DFT results

* Ca-doped antipolar orthorhombic Pbca Hf₀.₇₅Zr₀.₂₅O₂ with 6.25% Ca on the cation sites and 3.12% charge-compensating O vacancies on the O sites, σ = 0, single SQS configuration, Hf₂₃Zr₇Ca₂O₆₂: DFT-r2SCAN (remark: not checked against measurements) shortest edge of the pseudocubic cell 5.017 Å, middle edge of the pseudocubic cell 5.109 Å, longest edge of the pseudocubic cell 5.257 Å
* rutile GeO₂ (P4₂/mnm, #136), complex of substitutional nitrogen on the oxygen site and substitutional silicon on the germanium site, 0 charge state, S = 1/2, near-C2v symmetry: r2SCAN on HSE06 geometries net spin on all the Ge atoms -0.02 electrons, net spin on all the N atoms 0.87 electrons, net spin on all the O atoms 0.15 electrons, net spin on all the Si atoms -0.01 electrons
* wurtzite ZnO (P63mc), interstitial Br, in the lowest form on its migration path: DFT-r2SCAN (remark: a rival form or path lies close; not checked against measurements) relaxation volume (charge -1, Fermi level at the valence band top) 23.5 Å³, relaxation volume (charge -1, Fermi level at the conduction band bottom) 21.8 Å³
* nitrogen vacancy near the HfO₂/GaN(0001) interface, 0.9 Å deep in GaN from interface 2, the N-polar (0001̄) face of GaN in contact with HfO₂, coordinated by 3 Ga and 1 Hf: TASK (remark: one site in one model; the defect moves or rebonds away from this site; includes a wider rearrangement of the stack; the same calculation in HSE06 missed its lab check) effective correlation energy U (charge +2) 0.26 eV, effective correlation energy U (charge +1) -0.58 eV
* Rh (Fm3̄m, #225), (111) cleavage with B occupying interstitial sites on the fracture plane, boron sheet concentration 4.0/nm², equivalent to 1 in every 4 primitive planar cells, neutral supercell, split at an interlayer distance of 2.19 Å: DFT-r2SCAN (remark: r2SCAN probably overstates the clean faces' magnetism) traction (at a rigid opening of 0.25 Å) 26.9 GPa, traction (at a rigid opening of 0.45 Å) 33.2 GPa, traction (at a rigid opening of 0.53 Å) 33.6 GPa, traction (at a rigid opening of 0.65 Å) 32.8 GPa, traction (at a rigid opening of 0.9 Å) 28.1 GPa, traction (at a rigid opening of 1.4 Å) 16.0 GPa
* amorphous gallium zinc oxide with an atomic Ga:Zn ratio of 1:1, Ga atom (neighbours O at 1.84, 1.85 and 1.93 Å; H at 1.71 Å; nearest metal Ga at 2.86 Å; 1.71 Å from the defect) at an O vacancy holding two H (charge +2; as one H on metal and a hydroxyl; the missing O was bonded to 2 Ga and 1 Zn; nearest metals Ga at 1.9 Å, Ga at 1.9 Å, Ga at 3.5 Å, Zn at 3.8 Å and Ga at 3.8 Å): DFT-r2SCAN (remark: not checked against measurements; a learned potential made the glass; includes a lasting rearrangement of the glass; without the cell's charged background, about 0.2 eV higher per unit of positive charge; with the core hole its sign may differ) initial-state Ga 1s binding-energy shift (relative to its element's mean in the defect-free film) 0.88 eV, initial-state Ga 1s binding-energy shift (relative to the same atom without the defect) 0.67 eV
* surface reaction NH₃_ads → NH₂_ads + H_ads on Mo(321) with 6.3 × 10¹⁴ cm⁻² of preadsorbed I, 1.11 nm² of surface per periodic cell: rev-vdW-DF2 (remark: this method missed its lab check on clean surfaces' barriers; the barrier may be too high, as the path starts above the reactants' lowest state; the layer rearranges into a higher form than its reference, and a lower one may exist) activation barrier from the adsorbed reactant 1.04 eV, reverse activation barrier from the separately adsorbed products 1.74 eV, energy of the transition state less that on the clean surface, both relative to the gas 0.58 eV
* regular O atom (as a self-trapping site) near the interface of amorphous Al2O3 on amorphous InGaZn4O7, distance to interface 1 = 3.0 Å, in a-Al₂O₃, Al coordination number 2: DFT-HSE06 (remark: one site in one model; this method missed its lab check) isotropic O-17 hyperfine coupling of the atom with the most spin (charge state +1) -81.4 MHz